formula & space group & case & functional & remark & result \\
\hline
amorphous SiO2 of low density & - & reaction Si-O + H2O → Si-OH + H-O of one molecule with one Si-O bond, at one 1.61 Å bond picked as typical, with the attacked Si bonded to 4 O, and the leaving O to 2 Si at an angle of 146° to the bond & r²SCAN on r²SCAN+rVV10 geometries & barely checked against measurements; the glass is a bond-switching model; probably about 0.2 eV too low, to judge by coupled cluster on molecules & barrier height ΔE‡ relative to the infinitely separated molecule and glass 1.38 eV; activation energy relative to the molecule's lowest-energy state next to the bond 1.64 eV \\
amorphous Ga-Zn oxide (Ga:Zn = 5:1) & - & Ga atom (bonded to 4 O; 3.83 Å from the defect) at an O vacancy (charge 0; the missing O was bonded to 3 Ga; nearest metals Ga at 1.6 Å, Ga at 1.6 Å, Ga at 2.3 Å, Ga at 3.3 Å and Ga at 3.7 Å) & DFT (r2SCAN) & such values missed their lab check; a learned potential made the glass & quadrupole interaction constant C_Q of the ⁷¹Ga nucleus -15.4 MHz; electric field gradient asymmetry parameter 0.74 \\
Hg at the Σ5 (210)[001] symmetric tilt grain boundary in fcc Al & - & one solute atom per 0.89 nm² & RPBE & only its sign in r2SCAN was checked against measurements & Rice-Wang change in cleavage work per impurity atom (negative when embrittling), impurity at its minimum-energy site on either cleaved surface -0.63 eV \\
twofold-coordinated N with a dangling bond (bonded to two Si) near Si$_{3}$N$_{4}$/GaN interfaces on polar GaN faces & - & 2.7 Å into the amorphous Si3N4 from interface 1, the Ga face, (0001), of GaN against Si3N4, total charge +1, reaction: N-H + H on an anion → bare N + H2 & HISS & one path at one site in one model; the H2 is bound to the site; the path dips below its start; not checked against measurements & initial state energy (E$_{IS}$) with respect to the isolated neutral DB, gaseous H$_{2}$ and a hole at the GaN valence band edge -3.50 eV \\
an adatom of F on free-standing monolayer phosphorene & - & - & r²SCAN+rVV10 & not checked against measurements & defect formation energy in the neutral charge state, with the chemical potential set by F$_{2}$ gas -2.11 eV \\
Ir(cyclo[CCHCHCHCH])(ads) on iridium (111) & - & - & RPBE//rev-vdW-DF2 & the same calculation in rev-vdW-DF2 missed its lab check & formation energy (reference species: Ir(s), CH$_{4}$(g), H$_{2}$(g)) 7.84 eV \\
an isolated pair of neutral As and Tc atoms & - & lowest electronic state found, spin-unrestricted & scalar-relativistic MP2 & unlike r2SCAN's & number of excess majority-spin electrons at a distance of 0.5 Å 0.00; number of excess majority-spin electrons at a distance of 1.3 Å 0.00; number of excess majority-spin electrons at a distance of 1.4 Å 0.00; number of excess majority-spin electrons at a distance of 1.5 Å 0.00; number of excess majority-spin electrons at a distance of 1.8 Å 0.00; number of excess majority-spin electrons at a distance of 2 Å 0.00 \\
amorphous oxide with a metal composition of In:Ga:Zn = 10:1:1 & - & In atom (with a share of the trapped electrons; neighbours O at 2.10, 2.12, 2.20, 2.30 and 2.39 Å; nearest metal In at 3.15 Å; 2.09 Å from the defect) at an O vacancy (charge 0; the missing O was bonded to 3 In; nearest metals In at 1.7 Å, In at 2.1 Å, In at 2.1 Å, In at 3.1 Å and In at 3.6 Å) & HSE06 on r²SCAN geometries & such values missed their lab check, which had only other elements; a learned potential made the glass; the sign means little, as η is near 1 & indium-115 quadrupolar coupling C_Q -169 MHz; electric field gradient asymmetry parameter 0.94 \\
amorphous indium gallium oxide with an atomic In:Ga ratio of 1:1 & - & In atom (neighbours O at 2.13, 2.22, 2.30, 2.36, 2.36 and 2.54 Å; H at 1.95 Å; nearest metal Ga at 3.19 Å; 1.95 Å from the defect) at an O vacancy holding two H (charge 0; as two H on metals; the missing O was bonded to 1 In and 2 Ga; nearest metals Ga at 1.9 Å, Ga at 2.0 Å, In at 2.2 Å, In at 3.2 Å and Ga at 3.2 Å) & HSE06 ΔSCF on r²SCAN geometries & not checked against measurements; a learned potential made the glass & In 3d BE shift vs. mean In BE of the defect-free film 0.24 eV \\
gas-phase dissociative ionization e⁻ + MoO2Cl(NEtMe) → MoO2Cl⁺ + NEtMe + 2 e⁻ & - & - & r²SCAN-D4//ωB97X-D3(BJ) & not checked against measurements & thermodynamic energy threshold E$_{thr}$ at 0 K 12.84 eV \\
C & Fd-3m & $\mathrm{O_{C}}$–$\mathrm{V_{C}}$, charge 0, spin 1, about C3v symmetry, nucleus: O with 3 C at 1.53 Å, part of the defect, 2.73 Å from the atom with the most spin & r²SCAN on HSE06 geometries & in a test radical the isotropic part was over 25% off the all-electron value & isotropic hyperfine interaction with the oxygen-17 nucleus 18.0 MHz; oxygen-17 anisotropic hyperfine constant b, defined by A∥ = a + 2b -0.40 MHz \\
SiBr3Cl adsorbed on Si-terminated C54-TiSi2(111) & - & - & RPBE//rev-vdW-DF2 & the same calculation in rev-vdW-DF2 missed its lab check & E$_{ads}$ (negative if bound) 0.26 eV; ΔE$_{form}$ (ref. HCl(g), SiH$_{4}$(g), HBr(g), H$_{2}$(g)) -2.40 eV \\
Cu2O(100) with 5.6 bridging OH per nm² (a model of copper's native oxide) & - & reaction O-H* + MoOCl4 → O-MoOCl3* + HCl, 1.43 nm² cell & HSE06-D3(BJ)//r²SCAN+rVV10 & r2SCAN+rVV10 missed its lab check on barriers; a spin crossing wasn't calculated; its electronic state is in doubt & transition-state energy relative to the separated reactants -2.06 eV \\
a-InGaZnO$_{4}$ (cooling rate 270 K/ps) & - & In atom (bonded to 5 O and 1 H; to 5 O without the defect; 1.94 Å from the defect) at interstitial H (charge -1; as H on metal; nearest metals Zn at 1.7 Å, In at 1.9 Å, Ga at 2.9 Å, In at 3.1 Å and Ga at 3.5 Å) & DFT (r2SCAN) & not checked against measurements; a learned potential made the glass; usually not the lowest form at this charge; includes a lasting rearrangement of the glass; without the cell's charged background, about 0.2 eV higher per unit of positive charge; with the core hole its sign may differ & ΔE$_{B}$(In 1s, initial state) with respect to the pristine-film In average 0.10 eV; initial-state contribution to the In 1s binding energy shift, referenced to the same atom with no defect present -0.27 eV \\
OH/H-terminated Si(100)-(2×1) (one of each per dimer, all OH on the same side of the dimer row) & - & band of the symmetric Si-O stretch of O bonded to two Si (mixed with the symmetric Si-C stretch of CH3 bonded to Si; motion of the slab's own bonds; one mode per cell) at the reacting site after the step O-H* + SiMe3(NMe2) → O-SiMe3* + HNMe2, cell covering 1.2 square nanometres & DFT (PBEsol) & not checked against measurements; the product may have lower forms; rough, from few k-points & I$_{IR}$ per cell (in-plane, x + y) 11 km/mol \\
monoclinic ZrO$_{2}$ & P2$_{1}$/c & point defect $\mathrm{As_{Zr}}$, charge -2, spin 1/2, about C1 symmetry, nucleus: O with 3 Zr at 2.06 to 2.17 Å, 3.34 Å from the atom with the most spin & PBEsol on HSE06 geometries & this charge is never the stable one; the sign means little, as η is near 1 & electric quadrupole interaction constant eQV_zz/h of O-17 -0.54 MHz \\
hexagonal La$_{2}$O$_{3}$ & P-3m1 & point defect $\mathrm{B_{O}}$, 1a site, nearest neighbours 6 La + 6 O, d$_{avg}$ = 2.94 Å & DD-RSH-CAM & - & r$_{min}$(B–O), charge state q = +5 1.36 Å; off-center displacement of B (charge state +5) 0.77 Å; r$_{min}$(B–O), charge state q = +3 1.40 Å; off-center displacement of B (charge state +3) 0.33 Å; r$_{min}$(B–O), charge state q = +1 1.43 Å; off-center displacement of B (charge state +1) 0.21 Å \\
amorphous Si$_{3}$N$_{4}$ with 4.3 NH$_{2}$ and 4.3 NH per 100 Å² of surface & - & reaction [C4H10N]H* + Hf(NMe2)4 → [C4H10N]Hf(NMe2)3* + HNMe2 (Hf(NMe2)4 = tetrakis(dimethylamido)hafnium) at a full inhibitor layer of butylamine (bound by BuNH2 → C4H11N*; 1.7 per nm²), less one molecule per cell,, 1.16 nm² supercell, gas pressure 10 Pa & transition-state theory on rev-vdW-DF2//r²SCAN+rVV10 & not checked against measurements; its edge-sharing tetrahedra may be unusually reactive; one patch of a glass that a learned potential made; the slab has a lower form; with estimated vibrations & log10 of the forward rate constant from the adsorbed state (s⁻¹) at 250 °C 6.4 \\
aqueous cleavage of the Si-O bond of Si(OH)2(O⁻)-OSiH3 (a cluster model of SiO2 in an alkali) by water (helped by H3PO4) & - & plus 3 explicit H2O, etchant conc. 1 M, proceeding associatively & r²SCAN-D4/SMD//B3LYP-D4 & this method missed its lab check & free energy of the product complex with respect to the isolated reactants at 25 °C -49.0 kJ/mol \\
CuI(110) slab & - & reaction Cu* + I* + HNMe2(g) → Cu vacancy + Cu(NMe2)(g) + HI(g) at a top Cu atom (originally bonded to 3 I), simulation cell with a 1.52 nm² cross-section parallel to the surface & rev-vdW-DF2//r²SCAN+rVV10 & r2SCAN+rVV10 missed its lab check on which materials etch; includes a rearrangement of the surface; the vacancy's form may be peculiar to r2SCAN+rVV10 & ΔE$_{rxn}$ per atom removed (overall reaction) 4.85 eV \\
aqueous oxidation of the Si-H bond of Si(OSiH3)(SiH3)2-H (a cluster model of silicon's native oxide) by H2O2 & - & 3 extra explicit H2O, [etchant] = 1 M, multistep oxidation pathway & ωB97M-V/SMD//B3LYP-D4 & this method missed its lab check & Gibbs energy of activation at 25 °C taken as the largest increase from the reactants or any preceding minimum 128.6 kJ/mol; log10(k$_{Eyring}$/s⁻¹) per bond at 25 °C with 1 mol/L etchant -9.7; log_10 of the per-bond second-order Eyring rate constant (M⁻¹ s⁻¹) at 25 °C in the dilute limit -9.7 \\
decomposition of adsorbed CH$_{3}$N(CH$_{3}$)NH to adsorbed N(CH$_{3}$)$_{2}$ and adsorbed NH on N/Ti-terminated TiN(100) & - & - & RPBE//rev-vdW-DF2 & not checked against measurements & reaction energy for separately adsorbed reactants and products -0.79 eV \\
amorphous oxide with a metal composition of In:Ga:Zn = 5:1:6 & - & Zn atom (bonded to 4 O at 1.94 to 2.07 Å), undefected host, quenched structure no. 2 & LAK on r²SCAN geometries & such values missed their lab check; a learned potential made the glass & ⁶⁷Zn NMR quadrupolar coupling parameter C_Q 34.6 MHz \\
stack of La-doped HfO2/SiO2 on Si(001) & - & interface 1, the upper (001) face of Si against SiO2 & DFT (r2SCAN) & one small model of the interface; the same calculation in HSE06 missed its lab check & VBO (VBM of Si minus VBM of amorphous SiO$_{2}$) 3.33 eV; E$_{CBM}$(a-SiO$_{2}$) − E$_{CBM}$(Si) 2.28 eV \\
argutite (GeO$_{2}$) & - & point defect $\mathrm{Ru_{Ge}}$, lowest formation energy configuration for each q & hybrid DFT (HSE06) & not checked against measurements & trap level E$_{t}$ − E$_{v}$ (0/−1) 2.92 eV; pressure coefficient of the energy separation from the VBM up to the (0/-1) level 12 meV/GPa; pressure dependence of the (0/-1) level depth below E$_{C}$, d(E$_{C}$ − E$_{T}$)/dP 40 meV/GPa \\
aqueous cleavage of the B-O bond of [B(OH)F2-OSiH3]⁻ (a cluster model of borosilicate glass) by HF with H3O⁺ & - & 3 further explicit waters, etchant at 1 mol/L, its parts already together, dissociative path & ωB97M-V/SMD//B3LYP-D4 & this method missed its lab check & ΔG$_{RC}$ relative to isolated reactants (T = 25 °C) -3.7 kJ/mol; Gibbs energy of the first transition state relative to the separated reactants (B-O breaks and 2 H transfers, 25 °C) 38.2 kJ/mol; G$_{INT}$ − ΣG(isolated reactants) at 25 °C for the bond-broken intermediate with the vacated site unoccupied 34.3 kJ/mol; free energy of the product complex with respect to the isolated reactants at 25 °C -18.1 kJ/mol \\
SiF* + * → F* + Si* on W(110), with * a surface site & - & - & rev-vdW-DF2 & - & breaking F-Si bond distance at the TS 2.13 Å; abs(ν$_{imag}$) at the TS, rigid slab 180 cm-1; net Bader charge on the adsorbate in the activated complex -0.62 e; zero-point energy correction to the forward activation energy -0.03 eV \\
Au & Fm-3m & - & r²SCAN + Boltzmann transport & - & electron mean free path at 295 K, ρλ/ρ$_{ph}$ 30.3 nm; electronic mean free path at 295 K, weighted by contribution to the current 31.3 nm \\
Ta-terminated rock-salt TaN(111) barrier layer of 11 atomic planes between fcc Cu(111) leads & - & layers given from bottom to top, coincidence supercell of 13:9:13 surface cells, strain ≤ 1.5%, close-packed directions rotated by 14° then 14° from one crystal to the next, both leads in the same orientation & PBEsol + Landauer transport & the same calculation in r2SCAN missed its lab check on sharp joins of pure metals; an idealized interface; a lower structure may exist & RA product 2.88 fΩ m²; mean electron reflectivity 76.2 %; area-normalized Landauer conductance 0.2642 ×10¹⁵ S/m² \\
polar Pca2₁ phase of Hf$_{0.25}$Zr$_{0.75}$O$_{2}$ with 3.12 cat.% Ce & - & unstressed, one Zr$_{24}$Hf$_{7}$CeO$_{64}$ special quasi-random structure, single-domain, long axis labelled 1, positive 3 along the polarization relative to the fluorite parent phase & DFT (LDA) & not checked against measurements & piezoelectric coefficient d$_{33}$ -3.6 pm/V; piezoelectric coefficient d$_{31}$ -0.7 pm/V; piezoelectric coefficient d$_{32}$ -2.6 pm/V; piezoelectric coefficient d$_{15}$ -1.7 pm/V; piezoelectric coefficient d$_{24}$ 8.7 pm/V; d33,f (clamped film, along c) -4.80 pm/V \\
the aqueous cleavage of the Si-Si bond of Si(OH)3-SiH3 (a cluster model of silicon) by OH⁻ & - & no further explicit waters, etchant at 1 mol/L, associative path & DLPNO-CCSD(T)/CBS//B3LYP-D4 plus ωB97M-V/SMD solvation & this method missed its lab check; with so few waters the separated reactants lie too high, so the etchant seems too reactive & ΔG$_{RC}$ relative to isolated reactants (T = 25 °C) -56.9 kJ/mol; G$_{rel}$ of the 1st TS (forming Si–O bond, 25 °C, zero at separated reactants) 0.7 kJ/mol; relative Gibbs energy of intermediate 1 (adduct, 25 °C, separated reactants = 0) -36.7 kJ/mol; second-intermediate free energy referenced to the free reactants (bond broken, entering group bonded to the centre, 25 °C) -74.1 kJ/mol; ΔG(TS3, H transfer) vs. separated reactants at 25 °C -63.2 kJ/mol; free energy of the product complex with respect to the isolated reactants at 25 °C -148.0 kJ/mol \\
gaseous PHF2⁻ & - & doublet, anion of: difluorophosphine & ωB97X-D3(BJ) & the ion is at best metastable & harmonic vibrational wavenumber (mode 1 of 6, in increasing order) 116 cm-1; harmonic vibrational wavenumber (mode 2 of 6, in increasing order) 331 cm-1; harmonic vibrational wavenumber (mode 3 of 6, in increasing order) 421 cm-1; harmonic vibrational wavenumber (mode 4 of 6, in increasing order) 449 cm-1; harmonic vibrational wavenumber (mode 5 of 6, in increasing order) 1172 cm-1; harmonic vibrational wavenumber (mode 6 of 6, in increasing order) 2365 cm-1 \\